We ran r²SCAN+rVV10 and r²SCAN on As₂Te₂Se [R3̄m] and found that its average LO phonon energy is 19 meV.

When AgCu₃In₄Te₈ [P1] is calculated with r²SCAN+rVV10 and r²SCAN, the average LO phonon energy is 20 meV.

When Al₂MoO₆ [P4₂/mnm] is calculated with r²SCAN, the average LO phonon energy is 91 meV.

We ran r²SCAN on BeB2C2 [Pmmn] and found that its average LO phonon energy is 117 meV.

When ordered Hg₀.₂₅Zn₀.₇₅S [P4̄3m] is calculated with r²SCAN, the average LO phonon energy is 32 meV.

We ran r²SCAN+rVV10 and r²SCAN on ordered BiSbTe₁.₅Se₁.₅ [R3m] and found that its average LO phonon energy is 17 meV.

When ordered Sn₀.₂₅Ge₀.₂₅Si₀.₅ [I4̄2d] is calculated with r²SCAN, the average LO phonon energy is 26 meV.

When Ba₃ThSe₇ [Imm2] is calculated with r²SCAN+rVV10 and r²SCAN, the average LO phonon energy is 21 meV.

We ran r²SCAN+rVV10 and r²SCAN on CdInPS [R3m] and found that its average LO phonon energy is 38 meV.

We ran r²SCAN+rVV10 and r²SCAN on SbSiSe₃ [R3̄] and found that its average LO phonon energy is 21 meV.

We ran r²SCAN on MoO3 [R3c] and found that its average LO phonon energy is 66 meV.

We ran r²SCAN on NaP4N7 [C2/c] and found that its average LO phonon energy is 99 meV.

We ran r²SCAN+rVV10 and r²SCAN on Ba₂Ca₂As₂O [I4/mmm] and found that its average LO phonon energy is 28 meV.

We ran r²SCAN on Ca₂GaVO₆ [P2₁/c] and found that its average LO phonon energy is 80 meV.

When ZnAs₂ [P2₁/c] is calculated with r²SCAN, the average LO phonon energy is 22 meV.

We ran r²SCAN+rVV10 and r²SCAN on AgCuCdSiTe₄ [I4̄] and found that its average LO phonon energy is 19 meV.

We ran r²SCAN on Cd2SiO4 [Fddd] and found that its average LO phonon energy is 53 meV.

We ran r²SCAN+rVV10 and r²SCAN on Li3VO4·8H2O [P1] and found that its average LO phonon energy is 86 meV.

We ran r²SCAN on Zn₄V₂O₉ [P3̄c1] and found that its average LO phonon energy is 63 meV.

We ran r²SCAN on In₂Sn₂O₇ [Fd3̄m] and found that its average LO phonon energy is 49 meV.

When marcasite-type FeSe₂ is calculated with r²SCAN, the average LO phonon energy is 40 meV.

When cubic BaZrO3 [Pm-3m] is calculated with r²SCAN, the average LO phonon energy is 69 meV.

We ran r²SCAN on ordered MgSe₀.₅S₀.₅ [P3m1] and found that its average LO phonon energy is 47 meV.

We ran r²SCAN on Sr₄Zr₄O₁₁ [P1] and found that its average LO phonon energy is 65 meV.